Calculated properties

CHGNet 0.3.0 (machine-learned potential) predicts that SrGeV2O8 (C2/m) (remark: without LO-TO splitting) has a highest Γ-point phonon frequency of 891 cm-1.

rVV10 predicts that Sn3S5Se (P3m1) (remark: doubtful: it relaxed to a cell whose proportions differ from the given one's by over 8%; without LO-TO splitting) has a highest Γ-point phonon frequency of 314 cm-1.